DFT results

Ba1 O6 Sn1 Sr1 Zr1 [F-43m] was studied in r2SCAN+rVV10, where its crystallographic density Dx equals 6.29 g/cc, its energy relative to the most stable decomposition products equals 21 meV per atom and its energy of cohesion equals 6.18 eV per atom. Within revTPSS, Ta5 W1 [C2/m] is found to have a crystallographic density Dx of 17.46 g/cc and a total density of states (TDOS) at EF of 1.07 per eV per atom. Os1 Sn1 [P2_13] was studied in DFT-r2SCAN, where its crystallographic density Dx equals 14.72 g/cc, its energy relative to the most stable decomposition products equals 461 meV per atom and its energy of cohesion equals 5.17 eV per atom. Rh2 Si1 Sn1 [Pmmn] was studied in DFT-r2SCAN, where its crystallographic density Dx equals 8.90 g/cc, its energy relative to the most stable decomposition products equals -13 meV per atom, its energy of cohesion equals 5.40 eV per atom and its total density of states (TDOS) at EF equals 0.29 per eV per atom.